Simulation summary

Compound	Symmetry	System	Method	Lowest optical phonon at the zone centre (negative if imaginary) [cm⁻¹]
CH3SiNO	#62	-	HSE06+D3(BJ)	45.52
FePd4Co4	#12	-	PET-OMat-S (machine-learned potential)	82.45
C9H8BrNO	P-1	at 4 GPa	rVV10	69.51
ScPt6Zn	#123	-	SevenNet-l3i5 (machine-learned potential)	71.20
TlSnBi	#160	-	PET-OMat-S (machine-learned potential)	29.59
RbKHgTe	#216	-	PET-MAD-S 1.6 (machine-learned potential)	35.29
MnFe4	#12	-	MACE-MPA-0 (machine-learned potential)	121.7
SrCoMgGa2	#123	-	MACE-MPA-0 (machine-learned potential)	46.00
Ca6Sc2O	Fm-3m	-	HISS	86.13
C5H8BrIN2OSe	#2	-	HSE06+D3(BJ)	34.46
C2H6Cl2SO	P21	-	r2SCAN+D3(BJ)	32.22
Hg5Mg2Te7	#166	-	PET-OMat-S (machine-learned potential)	-56.91
Ta2Ru4NiIr	#123	-	SevenNet-0 (machine-learned potential)	69.50
LiZrRhSn	F-43m	-	MACE-MPA-0 (machine-learned potential)	165.2
C6H6BrN	#11	-	r2SCAN+D3(BJ)	24.30
LaMgBi2	I4/mmm	-	GGA-PBEsol	48.40